Computed values

Ba2Li2HfS5 (space group C2/m) by PBEsol => lowest ω_opt(Γ) (< 0 if imaginary) 42.55 cm⁻¹
TiV2Cu (space group P4mm) by PET-OMat-S (machine-learned potential) => lowest ω_opt(Γ) (< 0 if imaginary) 145.5 cm⁻¹
HfCo7 (space group P-6m2) by r2SCAN => lowest ω_opt(Γ) (< 0 if imaginary) -246.9 cm⁻¹
Hf2CoIn (space group P4/mmm) by PBEsol => lowest ω_opt(Γ) (< 0 if imaginary) 59.39 cm⁻¹
NaIn3As2S2 (space group P-4m2) by PET-MAD-S 1.6 (machine-learned potential) => lowest ω_opt(Γ) (< 0 if imaginary) 43.37 cm⁻¹
Y2Pt2O5 (space group P42/m) by r2SCAN => lowest ω_opt(Γ) (< 0 if imaginary) 101.4 cm⁻¹
Ti3IrPdIn3 (space group P-6) by SevenNet-l3i5 (machine-learned potential) => lowest ω_opt(Γ) (< 0 if imaginary) 49.85 cm⁻¹
ordered Ta0.5Nb0.5Zn3 (space group P4/mmm) by HSE06 => lowest ω_opt(Γ) (< 0 if imaginary) 118.8 cm⁻¹